Computed values

GeSi3 in C2/m / r2SCANh / computed electronic band gap 1.10 eV